Within PBEsol, the Sc<sub>2</sub>ZnZr (110) surface in P4/mmm (6.8 Å thick layer) is found to have a near-Fermi-level density of states (DOS, window half-width ≈ 0.2 eV) of 1.503 states/eV per atom.